With DFT (r2SCAN), we obtain for monoclinic Zr$_{16}$ScLu$_{15}$O$_{56}$ (C2) a total magnetic moment per atom of 0.00 μ_B/atom.
Calculations on triclinic Sn$_{8}$AgTl$_{7}$P$_{8}$S$_{32}$ (P1) with HSEsol yield a total magnetic moment per atom of 0.00 μ_B/atom.
With r2SCAN+rVV10, we obtain for orthorhombic AlTa$_{3}$ (Cmcm) a total magnetic moment per atom of 0.00 μ_B/atom.
With DFT (r2SCAN), we obtain for fergusonite-type TaSmO$_{4}$ (remark: 4f moments left out) a total magnetic moment per atom of 0.00 μ_B/atom.
Calculations on rhombohedral AlMg$_{3}$Sm$_{4}$ (R$\bar{3}$m) with DFT (r2SCAN) (remark: 4f moments left out) yield a total magnetic moment per atom of 0.00 μ_B/atom.
With DFT (r2SCAN), we obtain for rhombohedral IrNi$_{3}$Sc$_{2}$ (R$\bar{3}$m) a total magnetic moment per atom of 0.00 μ_B/atom.
Calculations on orthorhombic La2CoO4 (Cmce) with hybrid DFT (HSE06) yield a total magnetic moment per atom of 0.00 μ_B/atom.
With HSE06+D3, we obtain for rhombohedral BiGdTe$_{3}$ (R3m) (remark: the magnetic order is undecided) a total magnetic moment per atom of 0.00 μ_B/atom.